Calculated properties

At the HSE06@PBE level, trigonal magnesium zinc oxide (Mg2ZnO3) [P-3m1, #164] (-0.8% uniaxial strain along [0001]) shows a calculated band gap of 5.06 eV.